The band of the wag of CH2 bonded to C and N (mixed with the umbrella of CH3 bonded to C; 2 modes per cell) at the reacting site after the step O-H* + SiMe3(NEt2) → O-SiMe2(NEt2)* + CH4 on a-SiO2 with 4.1 surface OH sites per nm² (1.5 nm² per periodic cell) was studied in r2SCAN+rVV10 (remark: one small patch, and a learned potential made the glass; the product may have lower forms), where its portion of the band attributable to the stated motion equals 52 %.
Within r2SCAN+rVV10, the band of the rock of NH2 bonded to Al and Mo (one mode per cell) at the reacting site after the step N-H* + MoO2Cl2 → N-MoO2Cl* + HCl on AlN(10-10) fully covered with Al–NH2 and N–H groups (one adsorbate per top-layer Al or N) (0.9 nm² per periodic cell) (remark: the product may have lower forms; less sure, as it couples to atoms that were held) is found to have a portion of the band attributable to the stated motion of 61 %.